Calculated properties

| Compound | Space group | System | Method | Remark | Result |
|---|---|---|---|---|---|
| the aqueous conversion of [Te(C2H3O2)(OH)3(H2O)] (distorted square pyramidal, singlet, ligand bound by 1 carboxyl O) to [TeO(C2H4O2)(OH)2] (seesaw, singlet, ligand bound by 1 carboxyl O, protonated at carboxyl O) | - | balanced by liquid water; ligand, in any protonation state: acetate | PBE0-D3(BJ)/SMD//B3LYP-D4 with no outer waters | not checked against measurements | standard Gibbs energy change at 25 °C -3.1 kJ/mol |
| wurtzite zinc oxide | - | complex of a vacant oxygen site and silver at the zinc position, charge 0, spin 1/2, about Cs symmetry, nucleus: O with 4 Zn at 1.94 to 2.01 Å, 4.06 Å from the atom with the most spin, mean of 2 alike | HSE06 | this charge is never the stable one | net p spin on the atom (in its PAW sphere) 0.021 electrons |
| cation–anion codoped Pca2₁ ZrO2 (La on 6.25% of cation sites, Cl on 3.12% of anion sites) | - | stress-free, one quasi-random Zr30La2O62Cl2 cell, uniform polarization reversal with oxygen crossing the cation planes, through Pbcm | HSE06 on r²SCAN+rVV10 geometries | not checked against measurements | switching barrier 130.2 meV per formula unit |
| the reaction Rh(cod)(Cp)* → Rh(cyclo[CH2CH2CHCHCH2CHCHCH])(Cp)* + H* on Rh(211) | - | cod: 1,5-cyclooctadiene | r²SCAN+rVV10//rev-vdW-DF2 | the same calculation in rev-vdW-DF2 missed its lab check; an adsorbate's ring lies on the surface, and has nearly left its metal; the slab's lower magnetic state isn't used | activation barrier from the adsorbed reactant 0.44 eV |
| HfSiO4 | I41/amd | Si on Hf's site next to Ti on Hf's site, in its lowest form at each charge | HSE06 | the supercell may bias an open shell's anisotropy; not checked against measurements | change in formation energy at a hydrostatic volume change of -1.5% (charge -1, Fermi level at the valence band top) -230 meV; change in formation energy at a hydrostatic volume change of +1.5% (charge -1, Fermi level at the valence band top) 176 meV; change in formation energy at -2% biaxial strain in the (001) plane (charge -1, Fermi level at the valence band top) -926 meV; change in formation energy at +2% biaxial strain in the (001) plane (charge -1, Fermi level at the valence band top) 534 meV; change in formation energy at -1% strain under uniaxial stress along [100] in the most favourable orientation (charge -1, Fermi level at the valence band top) -248 meV; change in formation energy at +1% strain under uniaxial stress along [100] in the most favourable orientation (charge -1, Fermi level at the valence band top) 76 meV |
| h-boron nitride | P63/mmc, hexagonal | complex of oxygen at the nitrogen position and magnesium at the boron position, at the measured lattice, charge 0, atom: B with 1 O at 1.41 Å and 2 N at 1.43 to 1.44 Å, 1.4 Å from the defect | r2SCAN | - | Bader charge of B (ground state) 2.26 e; change in the Bader charge of B (from the perfect crystal) 0.04 e |
| zincblende silicon carbide | - | tungsten at the carbon position, charge +2, W relaxed off the site | HSE06 (partly with r²SCAN force constants) + T-matrix | not checked against measurements; the defect's scattering is probably a little low; a charged defect's resonance can depend on the cell's size; from a small supercell, whose images affect the defect strongly | lowest resonant phonon-scattering frequency (sharp or broad, from the scattering phase shifts) 3.6 THz |
| non-crystalline Ga-Zn oxide of metal composition Ga:Zn = 2:1 | - | Ga atom (bonded to 4 O; 3.48 Å from the defect) at an O vacancy holding one H (charge +1; as H on metal; the missing O was bonded to 2 Ga and 1 Zn; nearest metals Ga at 1.7 Å, Zn at 3.0 Å, Ga at 3.0 Å, Ga at 3.2 Å and Ga at 3.5 Å) | HSE06 on r²SCAN geometries | such values missed their lab check; a learned potential made the glass; includes a lasting rearrangement of the glass | quadrupole coupling C_Q of ⁷¹Ga 17.9 MHz |
| S impurity at the (20-21) symmetric tilt boundary with [1-210] tilt axis in hexagonal close-packed Ru | - | one solute atom per 0.72 nm² | RPBE | the same calculation in r2SCAN missed its lab check | segregation energy from a substitutional site in bulk Ru (negative if bound) (most stable site) -1.43 eV |
| hydroxylated monoclinic HfO2(-111), with 2.3 terminal OH and 2.3 bridging OH per nm² | - | C atom (bonded to 3 H and Al, and to Hf of the surface) of intact adsorbed AlMe2(OiPr), coverage 0.76 per nm² | HSE06 ΔSCF on r²SCAN+rVV10 geometries | not checked against measurements | core-level C 1s binding-energy shift (relative to C bonded to 3 H and Al in gaseous AlMe2(OiPr), 1.95 Å from its heavy neighbour) -1.50 eV |
| ZrO2 (polar orthorhombic Pca2₁) doped with Tm on 6.25% of the cation sublattice and charge-balanced by vacancies on 1.56% of O sites | - | stress-free, one quasi-random Zr30Tm2O63 cell, uniform polarization reversal through the tetragonal structure | r²SCAN+rVV10 | - | mean travel of the anions relative to the cations 0.533 Å; effective charge of an anion over its travel -1.97 e |
| cubic yttrium oxide | - | iron at the yttrium position, charge -2, spin 3/2, on the Y site with 6 O at a mean 2.28 Å, about C1 symmetry, nucleus: Fe with 3 O at 1.96 to 2.14 Å, part of the defect and with the most spin | HSE06 | transition-metal guests' couplings missed their lab check; the orbital term is left out, and may be large | principal ⁵⁷Fe hyperfine value (smallest in size) -23.3 MHz; principal ⁵⁷Fe hyperfine value (middle in size) -37.3 MHz; principal ⁵⁷Fe hyperfine value (largest in size) -48.8 MHz; core-polarization part of the isotropic ⁵⁷Fe hyperfine coupling -37.5 MHz |